Aniline adsorbed on aminated monoclinic HfO2(001), with 3.8 bridging NH2 and 3.8 bridging OH per nm² (1.06 nm² cell) was studied in ωB97M-V//r2SCAN+rVV10 (remark: not checked against measurements; the slab has a lower form), where its molecular adsorption energy (negative if bound) equals -1.11 eV.
Brittle cleavage parallel to the (111) crystallographic plane of cobalt aluminide (#221) (complementary Al- and Co-terminated surfaces, initial interplanar distance 0.81 Å at the cleavage plane) was studied in RPBE on rescaled r2SCAN geometries (remark: not checked against measurements; may be of another magnetic state), where its relaxed work of separation (both faces together, in the 1×1 cell) equals 4.84 J/m², its rigid work of separation (both faces together, unrelaxed) equals 4.98 J/m² and its peak traction (in rigid separation, estimated at r2SCAN's peak opening) equals 31.0 GPa.
Within LAK with a full core hole on r2SCAN geometries, an O atom (neighbours Ga at 1.90 Å (which has 4 O), In at 2.13 Å (5 O), In at 2.14 Å (5 O); 2.67 Å from the defect) at an O vacancy (charge 0; the missing O was bonded to 1 In, 1 Ga and 1 Zn; nearest metals In at 1.8 Å, Zn at 1.9 Å, Ga at 2.3 Å, In at 2.9 Å and In at 3.5 Å) in InGaZnO4 (amorphous) (broadening = 1 eV, energy calibrated to expt. ZnO peak) (remark: such values missed their lab check; a learned potential made the glass) is found to have an onset of the O K-edge absorption (where the cross-section reaches 0.25 Mb) of 531.47 eV, a centroid of the O K-edge absorption (over 528 to 548 eV) of 538.53 eV, a peak energy of the O K-edge absorption (1st of 3 peaks) of 532.7 eV, a peak energy of the O K-edge absorption (2nd of 3 peaks) of 536.5 eV and a peak energy of the O K-edge absorption (3rd of 3 peaks) of 542.9 eV.
Within r2SCAN+rVV10, the reaction O-H* + Ru(C6H6)(chd) → O-Ru(C6H6)(chd·H)* (Ru(C6H6)(chd) = (benzene)(1,3-cyclohexadiene)ruthenium) on a-Al2O3 with a surface OH coverage of 7.2 per nm² (cell footprint 1.11 nm²) (remark: this method missed its lab check on barriers; a lower path may exist; includes a surface proton's move; one patch of a glass that a learned potential made; other bonds change too; the slab has a lower form) is found to have an activation barrier (from the adsorbed state) of 0.83 eV.